First-principles data

Task: estimate the BEEF-vdW on rev-vdW-DF2 geometries result for an ordered monolayer of the carboxylic acid C12H24O3 (R-COOH → RCOO* + H*, R = 11-hydroxyundecyl, H* on a surface anion) on bare rutile TiO2(110) (molecular coverage 2.61 nm⁻², 1 per periodic cell) (remark: this kind of calculation missed its lab check; sensitive to the slab's thickness; such changes were mostly too negative).
Answer: vacuum level shift ΔE_vac on coating, excluding band bending -1.12 eV

Task: estimate the BEEF-vdW on rev-vdW-DF2 geometries result for an ordered monolayer of the thiol C6H6S (R-SH → RS* + ½ H2, R = phenyl) on bare TiC(100) (3.06 molecules per nm², 2 per cell) (remark: this kind of calculation missed its lab check; such changes were mostly too negative).
Answer: change in work function after coating (Δφ) -1.33 eV

Task: estimate the r²SCAN+rVV10 on rev-vdW-DF2 geometries result for an ordered monolayer of the thiol C18H38S (R-SH → RS* + H*, R = octadecyl, H* on a surface anion) on bare tetragonal SrTiO3(001), SrO-ended (3.3 molecules per nm², 1 per cell) (remark: this kind of calculation missed its lab check; such changes were mostly too negative).
Answer: vacuum level shift ΔE_vac on coating, excluding band bending 2.59 eV

Q: What does optB88-vdW on rev-vdW-DF2 geometries give for an ordered monolayer of the phosphonic acid C7H9O3P (R-PO(OH)2 → RPO3H* + H*, R = benzyl, H* on a surface anion) on pristine GaN(10-10) (molecular coverage 2.43 nm⁻², 2 per periodic cell) (remark: this kind of calculation missed its lab check; such changes were mostly too negative; protons moved, so the layer isn't quite the equation's product)?
A: The vacuum level shift ΔE_vac on coating, excluding band bending is 0.32 eV.

Q: What does r²SCAN+rVV10 on rev-vdW-DF2 geometries give for an ordered monolayer of the sulfonic acid C4H10O3S (R-SO3H → RSO3* + H*, R = butyl, H* on a surface anion) on Al2O3(1-102) (α phase, clean surface) (molecular coverage 2.74 nm⁻², 2 per periodic cell) (remark: this kind of calculation missed its lab check; such changes were mostly too negative)?
A: The vacuum level shift ΔE_vac on coating, excluding band bending is -0.30 eV.

Q: What does optB88-vdW on rev-vdW-DF2 geometries give for an ordered monolayer of C6H6O (R-OH → RO* + ½ H2, R = phenyl) on pristine TiN(100) (molecular coverage 3.2 nm⁻², 2 per periodic cell) (remark: this kind of calculation missed its lab check; such changes were mostly too negative; noisy by about 0.05 eV; a ring has leant over, and binds through its carbons)?
A: The change in work function after coating (Δφ) is 0.92 eV.

Task: estimate the BEEF-vdW on rev-vdW-DF2 geometries result for an ordered monolayer of the thiol C6H6S (R-SH → RS* + ½ H2, R = phenyl) on bare Pd(111) (5.09 molecules per nm², 2 per cell) (remark: this kind of calculation missed its lab check; r2SCAN+rVV10's magnetism here may be an artefact; such changes were mostly too negative).
Answer: change in work function after coating (Δφ) -2.02 eV

Task: estimate the r²SCAN+rVV10 on rev-vdW-DF2 geometries result for an ordered monolayer of the phosphonic acid C4H11O3P (R-PO(OH)2 → RPO3H* + ½ H2, R = butyl) on pristine Pt(111) (molecular coverage 4.28 nm⁻², 2 per periodic cell) (remark: this kind of calculation missed its lab check; such changes were mostly too negative).
Answer: change in work function after coating (Δφ) -2.05 eV